With HSE06+rVV10 on r2SCAN+rVV10 geometries, we obtain for an isolated Al atom on suspended defect-free single-layer 2H-MoS2, strained 6% biaxially in tension (remark: not checked against measurements) an activation energy for penetration of the sheet from the site where it lands of 0.86 eV.
Calculations on an O vacancy near the interface of orthorhombic Hf0.5Zr0.5O2(100) on amorphous SiO2 (0.3 Å into the orthorhombic Hf0.5Zr0.5O2 from interface 1, total charge +2, reaction: H in the O vacancy + H on a nearby anion → the vacancy + H2) with HISS (remark: one path at one site in one model; an end point may not be fully relaxed; more than one step, with one saddle converged; not checked against measurements) yield a forward barrier height of 0.25 eV.